1. La2Zn2In(100) slab in P4/mbm, tetragonal, slab thickness = 14.4 Å: r²SCAN work function 2.7 eV
2. Ag2RhCl6 in R-3, rhombohedral, neutral Rh-on-Ag antisite defect (RhAg), relative to the pure elements, supercell of 36 atoms: HSE06+D3(BJ) (remark: doubtful: it includes the strain energy of another functional's geometry) formation energy -2.9 eV
3. Hf2ZrV2Se10 in C2/m, monoclinic: HSEsol largest spin moment on one atom 1.666 μB
4. Co3PtNi2, thin film exposing the (100) face, film thickness ~11 Å, plane indexed on the ordered lattice, Fe replacing the outermost Ni atoms: HISS (remark: doubtful: the cells may be in different spin or electronic states, so their differences needn't come from the stated change) density of states within about 0.2 eV of the Fermi level 0.216 states/eV per atom, spin polarisation near the Fermi level -5.37 %, largest spin moment on one atom 3.369 μB